{"formula": "Si(001)-2x1:Br", "case": "neutral Te atom on Si's site, cell cross-section 2.36 nm² parallel to the surface", "xc": "HSE06-D3(BJ)//r2SCAN+rVV10", "remark": "r2SCAN+rVV10 missed its lab check; its electronic state is in doubt", "segregation energy from layer 9 to the outermost layer with the Br at that surface site desorbed as ½ Br2, negative if favored [eV]": -0.35}